{"compound": "MgZnSSe", "space_group": "P3m1", "system": "-1.2% biaxial strain in the (0001) plane", "method": "HSE06@PBE", "calculated band-gap energy [eV]": 3.06}
{"compound": "wurtzite AlSb", "system": "-2.25% biaxial strain in the (10-10) plane", "method": "GW (G0W0@PBE)", "calculated band-gap energy [eV]": 1.36, "experiment": "unstrained AlSb (phase not stated): band gap = 1.65 eV (77 K, indirect)"}
{"compound": "gamma-Li3PS4", "method": "PBE0", "calculated band-gap energy [eV]": 4.66}
{"compound": "Ca2Cu", "space_group": "Pnma", "method": "GGA-PBEsol", "calculated band-gap energy [eV]": 0.00}